| compound | symmetry | system | method | remark | result |
|---|---|---|---|---|---|
| clean C54 TiSi2(001) versus amorphous SiO2 with 4.1 OH groups per nm² | - | initial uptake of dicarbonyl(cyclopentadienyl)(ethyl)ruthenium with no inhibitor, P_prec = 10 Pa | transition-state theory on rev-vdW-DF2//r2SCAN+rVV10 (no better than guessing on published processes) | this method missed its lab check on sticking probabilities; first steps on ideal surfaces, not a film's selectivity; one patch of a glass that a learned potential made; the slab has a lower form; this approach missed its lab check on selectivity; uptake on SiO2 is rough; uptake on TiSi2(001) may be too high | log₁₀ of the uptake selectivity ratio, TiSi2(001) over SiO2, at 150 °C 6.7; log₁₀ of the uptake selectivity ratio, TiSi2(001) over SiO2, at 250 °C 6.4; log₁₀ of the uptake selectivity ratio, TiSi2(001) over SiO2, at 350 °C 6.2 |
| single Mo adatom on a single pseudomorphic layer of W on Ru(0001) | - | - | transition-state theory on RPBE with r2SCAN+rVV10's prefactor | not checked against measurements; the added element's arrangement is assumed | per-path rate constant for hopping in the lowest-barrier direction at 25 °C 1.5e+08 s⁻¹; per-path rate constant for hopping in the lowest-barrier direction at 100 °C 1.1e+09 s⁻¹; per-path rate constant for hopping in the lowest-barrier direction at 250 °C 1.1e+10 s⁻¹; per-path rate constant for hopping in the lowest-barrier direction at 400 °C 3.9e+10 s⁻¹ |
| Al2O3 on (001) silicon | - | O atom (bonded to 4 Al at 1.82 to 2.29 Å; 5.4 Å into the amorphous Al2O3 from the interface) in a stack | DFT-HSE06 | one small model of the interface | q_IAO(O) in the ground state -0.88 e |
| theta-CuAl2 | I4/mcm | Re on Al's site | RPBE | not checked against measurements | relaxation volume -5.9 Å³; rate of change of formation energy with (001) in-plane biaxial tensile strain -12 meV/%; strain coefficient of the formation energy for uniaxial stress along [100], tension positive -4 meV/% |
| (N2)_i in amorphous In–Ga–Zn–O (In:Ga:Zn = 1:1:2) | - | void-adjacent site, q = 0 geometry: N2 molecule, no metal bond on one N, d(N–Zn) = 2.31 Å for the other, EF = E_CBM, referenced to gas-phase N2 | HSE06 (relaxed in HSE06) | a learned potential made the glass; not checked against measurements; without dispersion; one site in one model | defect formation energy, q = 0 0.87 eV |
| gas-phase dissociation In(NEtMe)2 → In(NEtMe) + NEtMe | - | - | B2GP-PLYP-D3(BJ)//ωB97X-D3(BJ) | not checked against measurements | bond dissociation energy at 0 K 0.61 eV |
| antipolar o-ZrO2 (011) film (Pbca, freestanding, 8 cation layers thick) | - | indexed in a 10.1 × 5.3 × 5.1 Å basis, double-sided H2O adsorption, 3 per side per 74 Å² cell | r2SCAN+rVV10 | not checked against measurements; sensitive to the arrangement of H | vertical distance from cation layer 1 to cation layer 2, counted from the face where the vacuum level is higher 1.754 Å; vertical distance from cation layer 2 to cation layer 3, counted from the face where the vacuum level is higher 1.868 Å; vertical distance from cation layer 3 to cation layer 4, counted from the face where the vacuum level is higher 1.814 Å; vertical distance from cation layer 4 to cation layer 5, counted from the face where the vacuum level is higher 1.841 Å; vertical distance from cation layer 5 to cation layer 6, counted from the face where the vacuum level is higher 1.815 Å; vertical distance from cation layer 6 to cation layer 7, counted from the face where the vacuum level is higher 1.868 Å |
| CaF2 | Fm-3m | Na-on-Ca substitution (Na_Ca), charge -1, atom: F with 3 Ca at 2.30 Å and 1 Na at 2.43 Å, 2.4 Å from the defect | r2SCAN ΔSCF | such values missed their lab check, which had only other elements | F 1s core-level binding energy shift from the defect-free crystal -0.90 eV; F 1s initial-state CLS vs. defect-free bulk -0.93 eV; final-state term of the F 1s CLS (referenced to the defect-free bulk) 0.03 eV |